{"compound": "AgAlGeO4", "space_group": "I-4", "system": "+2.4% biaxial strain in the (001) plane, other dimensions held", "method": "SCAN", "remark": "doubtful", "hole effective mass mh* harmonically averaged over directions [mₑ]": 4.171}
{"compound": "ScAl3N4", "space_group": "R3m", "system": "-1.5% biaxial strain in the (11-20) plane", "method": "AK13", "remark": "doubtful", "hole effective mass mh* harmonically averaged over directions [mₑ]": 1.229}
{"compound": "C18H14O2S2", "space_group": "P-1", "system": "at 1 GPa", "method": "r2SCAN+D3(BJ)-ATM", "hole effective mass mh* harmonically averaged over directions [mₑ]": 1.442}
{"compound": "SnSbF5", "space_group": "P1", "method": "r2SCAN+rVV10", "remark": "doubtful", "hole effective mass mh* harmonically averaged over directions [mₑ]": 4.343}